DFT results

Q: What does LAK on r2SCAN geometries give for a Zn atom (bonded to 4 O; 3.63 Å from the defect) at an O vacancy (charge +2; the missing O was bonded to 1 Ga and 2 Zn; nearest metals Zn at 2.0 Å, Ga at 2.0 Å, Zn at 2.5 Å, Zn at 3.2 Å and Ga at 3.2 Å) in a-GaZnO (Ga:Zn = 1:5) (remark: such values missed their lab check; a learned potential made the glass)?
A: The zinc-67 quadrupolar coupling C_Q is -20.0 MHz.

Q: What does HSE06 on r2SCAN geometries give for a Zn atom (bonded to 4 O; 3.94 Å from the defect) at interstitial H (charge +1; as a hydroxyl; nearest metals Ga at 2.3 Å, Ga at 2.7 Å, Zn at 2.7 Å, In at 2.8 Å and Zn at 3.0 Å) in a-InGaZnO4 (cooling rate 270 K/ps) (remark: such values missed their lab check; a learned potential made the glass)?
A: The zinc-67 quadrupolar coupling C_Q is -25.5 MHz.

Q: What does LAK on r2SCAN geometries give for a Zn atom (with a share of the trapped electrons; neighbours O at 1.99, 2.00 and 2.07 Å; nearest metal Zn at 2.50 Å; 1.88 Å from the defect) at an O vacancy (charge 0; the missing O was bonded to 1 Ga and 3 Zn; nearest metals Zn at 1.5 Å, Zn at 1.6 Å, Zn at 1.9 Å, Ga at 2.6 Å and Zn at 3.1 Å) in amorphous In-Ga-Zn-O (In:Ga:Zn = 1:3:6) (remark: such values missed their lab check; a learned potential made the glass; includes a lasting rearrangement of the glass)?
A: The zinc-67 quadrupolar coupling C_Q is -16.2 MHz and the η (EFG) is 0.77.

Task: estimate the DFT-r2SCAN result for a Zn atom (bonded to 5 O at 1.95 to 2.23 Å) in amorphous In-Ga-Zn-O (In:Ga:Zn = 3:1:2) (defect-free, quenched sample 7) (remark: such values missed their lab check; a learned potential made the glass).
Answer: zinc-67 quadrupolar coupling C_Q 25.5 MHz and η (EFG) 0.74

Task: estimate the LAK on r2SCAN geometries result for a Zn atom (bonded to 4 O at 1.95 to 2.01 Å) in a-InZnO (In:Zn = 1:3) (defect-free, quenched sample 1) (remark: such values missed their lab check; a learned potential made the glass).
Answer: zinc-67 quadrupolar coupling C_Q 9.9 MHz

Q: What does LAK on r2SCAN geometries give for a Zn atom (bonded to 4 O at 1.89 to 2.06 Å) in amorphous In-Ga-Zn oxide (In:Ga:Zn = 5:1:3) (defect-free, quenched sample 3) (remark: such values missed their lab check; a learned potential made the glass)?
A: The zinc-67 quadrupolar coupling C_Q is 24.0 MHz.

Task: estimate the DFT-r2SCAN result for a Zn atom (bonded to 4 O; 3.86 Å from the defect) at an O vacancy holding one H (charge +1; as H on metal; the missing O was bonded to 1 In, 1 Ga and 1 Zn; nearest metals Zn at 1.8 Å, Ga at 2.0 Å, In at 2.7 Å, Zn at 3.3 Å and Zn at 3.4 Å) in amorphous In-Ga-Zn-O (In:Ga:Zn = 5:1:6) (remark: such values missed their lab check; a learned potential made the glass).
Answer: zinc-67 quadrupolar coupling C_Q 28.9 MHz and η (EFG) 0.78

Q: What does LAK on r2SCAN geometries give for a Zn atom (bonded to 4 O; 2.37 Å from the defect) at interstitial H (charge +1; as a hydroxyl; nearest metals Zn at 2.2 Å, Zn at 2.4 Å, Zn at 2.5 Å, Ga at 2.5 Å and In at 2.7 Å) in amorphous In-Ga-Zn-O (In:Ga:Zn = 1:1:2) (remark: such values missed their lab check; a learned potential made the glass)?
A: The zinc-67 quadrupolar coupling C_Q is 26.9 MHz.

Q: What does DFT-r2SCAN give for a Zn atom (with a share of the trapped electrons; neighbours O at 1.94 and 2.06 Å; nearest metal Zn at 2.50 Å; 1.07 Å from the defect) at an O vacancy holding one H (charge -1; as H on metal; the missing O was bonded to 4 Zn; nearest metals Zn at 1.1 Å, Zn at 1.6 Å, Zn at 2.2 Å, Zn at 3.2 Å and Zn at 3.3 Å) in amorphous In-Ga-Zn-O (In:Ga:Zn = 1:1:4) (remark: such values missed their lab check; a learned potential made the glass; metals trap two of the electrons, and in HSE06 such forms are almost never as stable as charge +1; includes a lasting rearrangement of the glass)?
A: The zinc-67 quadrupolar coupling C_Q is 39.7 MHz and the η (EFG) is 0.68.

Task: estimate the DFT-r2SCAN result for a Zn atom (bonded to 4 O; 3.38 Å from the defect) at interstitial H (charge +1; as a hydroxyl; nearest metals Ga at 2.4 Å, In at 2.6 Å, In at 2.7 Å, In at 3.0 Å and Ga at 3.3 Å) in amorphous In-Ga-Zn oxide (In:Ga:Zn = 2:2:1) (remark: such values missed their lab check; a learned potential made the glass; includes a lasting rearrangement of the glass).
Answer: zinc-67 quadrupolar coupling C_Q 14.2 MHz and η (EFG) 0.78

Q: What does r2SCAN with semicore states give for a Zn atom (bonded to 4 O at 1.90 to 1.98 Å) in amorphous In-Ga-Zn-O (In:Ga:Zn = 1:4:1) (defect-free, quenched sample 2) (remark: such values missed their lab check; a learned potential made the glass)?
A: The zinc-67 quadrupolar coupling C_Q is 15.1 MHz.

Q: What does HSE06 on r2SCAN geometries give for a Zn atom (bonded to 4 O at 1.88 to 2.06 Å) (the lower in coupling of 2 such) in amorphous In-Ga-Zn-O (In:Ga:Zn = 2:1:1) (defect-free, quenched sample 3) (remark: such values missed their lab check; a learned potential made the glass)?
A: The zinc-67 quadrupolar coupling C_Q is 20.7 MHz.

Q: What does HSE06 on r2SCAN geometries give for a Zn atom (bonded to 4 O; 3.34 Å from the defect) at interstitial H (charge -1; as H on metal; nearest metals Ga at 1.6 Å, Zn at 2.4 Å, Ga at 3.0 Å, Ga at 3.2 Å and Zn at 3.3 Å) in a-GaZnO (Ga:Zn = 1:1) (remark: such values missed their lab check; a learned potential made the glass; usually not the lowest form at this charge)?
A: The zinc-67 quadrupolar coupling C_Q is 22.5 MHz.

Q: What does LAK on r2SCAN geometries give for a Zn atom (bonded to 3 O and 1 H; to 4 O without the defect; 1.71 Å from the defect) at an O vacancy holding one H (charge +1; as H on metal; the missing O was bonded to 1 Ga and 3 Zn; nearest metals Ga at 1.8 Å, Zn at 1.9 Å, Zn at 2.4 Å, Zn at 3.0 Å and Zn at 3.2 Å) in a-GaZnO (Ga:Zn = 1:2) (remark: such values missed their lab check; a learned potential made the glass)?
A: The zinc-67 quadrupolar coupling C_Q is -31.8 MHz.

Task: estimate the LAK on r2SCAN geometries result for a Zn atom (bonded to 4 O; 3.56 Å from the defect) at an O vacancy holding one H (charge +1; as H on metal; the missing O was bonded to 1 In and 2 Zn; nearest metals Zn at 2.0 Å, Zn at 2.2 Å, In at 2.5 Å, Zn at 3.0 Å and In at 3.1 Å) in amorphous In-Ga-Zn-O (In:Ga:Zn = 2:1:3) (remark: such values missed their lab check; a learned potential made the glass).
Answer: zinc-67 quadrupolar coupling C_Q 21.0 MHz

Q: What does LAK on r2SCAN geometries give for a Zn atom (bonded to 5 O at 1.96 to 2.39 Å) in a-InZnO (In:Zn = 1:5) (defect-free, quenched sample 2) (remark: such values missed their lab check; a learned potential made the glass; the sign means little, as η is near 1)?
A: The zinc-67 quadrupolar coupling C_Q is -14.8 MHz.